| Crystal | System | Functional | Remark | Zn 1s XPS binding energy shift (initial-state approximation) referenced to the mean of all Zn sites in the defect-free film [eV] | Zn 1s binding energy shift in the initial-state approximation, relative to the same atom without the defect [eV] |
|---|---|---|---|---|---|
| amorphous InGaZnO4 | Zn atom (bonded to 4 O; 3.83 Å from the defect) at interstitial H (charge +1; as a hydroxyl; nearest metals Zn at 2.3 Å, Ga at 2.5 Å, Zn at 2.6 Å, Ga at 2.7 Å and Zn at 3.4 Å) | r²SCAN | not checked against measurements; a learned potential made the glass; without the cell's charged background, about 0.2 eV higher per unit of positive charge; with the core hole its sign may differ | -0.01 | 0.04 |